{"formula": "HfZrO4", "sg": "P21/c", "xc": "DFT (LDA)", "remark": "doubtful: it includes the strain energy of another functional's geometry", "total-energy difference E − E_I41/a [meV/atom]": 60.67}